Ga₂ZnGeAs₄ [I4̄2m, No. 121] | r²SCAN+rVV10 | V/N: 22 Å³ per atom